Calculated properties

Q: What does DFT-PBEsol give for ordered Sc2In0.5Ga0.5C [No. 166]?
A: The DOS near EF (about ±0.2 eV) is 0.536 states/eV per atom, the Hill-averaged shear modulus GH is 30.49 GPa, the VRH Young's modulus is 82.17 GPa, the C11 is 181.1 GPa, the C12 is 69.00 GPa and the C13 is 35.50 GPa.